compound & space group & theory & ΔE_f [eV/atom] \\
\hline
AuGaTe2 & Pmc21 & HSE06 hybrid DFT & -0.3 \\
TiRe4Si & Cmmm & r2SCAN meta-GGA & -0.4 \\
BaAl2O7B2 & P2_1/m, monoclinic & r2SCAN meta-GGA & -3.0 \\
PaS2Br & Cmcm, orthorhombic & r2SCAN+rVV10 & -1.7 \\